Simulation summary

We ran r2SCAN meta-GGA on Ni3Cu2Ge2 in R-3m and found that its absorptive part of the interband relative permittivity at 3 eV is 10 and its absorptive part of the interband relative permittivity at 5 eV is 9.6.
We ran r2SCAN meta-GGA on rhombohedral Na6InSn2 in R-3m, no. 166 and found that its real part ε1 of the complex permittivity for 633 nm light is 1.9 and its dielectric loss factor ε″ at 633 nm wavelength is 12.
We ran r2SCAN meta-GGA on monoclinic In3HfF9 in Cc, no. 9 and found that its volume is 19.0 Å³ per atom.
We ran r2SCAN meta-GGA on tetragonal Ba5Y in P4/mmm, no. 123 and found that its log-log slope of magnetic moment versus volume is 0.14 and its incompressibility K is 9.9 GPa.
When monoclinic Ba2LaPuO6 in P2_1/c, no. 14 is calculated with r²SCAN+U, the calculated minimum direct band gap is 2.10 eV and the calculated band gap including spin-orbit coupling is 2.06 eV.
When hexagonal LuHI2 in P6_3/mmc, no. 194 is calculated with r²SCAN with spin–orbit coupling, the r2SCAN-calculated gap including spin-orbit effects is 3.03 eV.
When rhombohedral Hf3Zr3TiN8 in R-3m, no. 166 is calculated with r2SCAN meta-GGA, the mean atoms-in-molecules (AIM) basin volume for Hf is 10.8 Å³, the mean atoms-in-molecules (AIM) basin volume for Zr is 11.3 Å³, the mean atoms-in-molecules (AIM) basin volume for Ti is 7.4 Å³ and the mean atoms-in-molecules (AIM) basin volume for N is 13.4 Å³.
We ran HSE06 hybrid DFT on monoclinic Li3NpTi2Se6 in C2/m, no. 12 and found that its calculated minimum direct band gap is 1.19 eV.